Simulation summary

- tetragonal FeGa₅ in I4/mcm, Co_{Fe} center, sublattice concentration 1/8: BEEF-vdW (remark: doubtful) cell spin magnetic moment 7.601 μB